DFT results

## zinc sulfide (space group F-43m, no. 216), P_S at the Zn core of the 30° Shockley partial dislocation, Burgers vector 1/6⟨112⟩, line along ⟨110⟩, glide plane (111), core structure: glide set, unreconstructed, one defect per 15.2 Å of line
HSE06 on r2SCAN geometries results
remark: the same calculation in r2SCAN missed its lab check in Si; includes the potential of a charged line, which depends on the cell
defect–dislocation binding energy for q = -1, positive for attraction: 0.88 eV